Mo$_{Ga}$ in β-Ga$_{2}$O$_{3}$ (C2/m, No. 12) (charge 0, spin 3/2, on the Ga site with 6 O at a mean 2.00 Å, about Cs symmetry, nucleus: Mo with 6 O at 2.06 to 2.13 Å, part of the defect and with the most spin) was studied in r²SCAN on HSE06 geometries (remark: transition-metal guests' couplings missed their lab check; the orbital term is left out, and may be large), where its isotropic ⁹⁵Mo hyperfine coupling a equals 85.0 MHz and its axial ⁹⁵Mo hyperfine coupling b (A∥ = a + 2b) equals 0.93 MHz.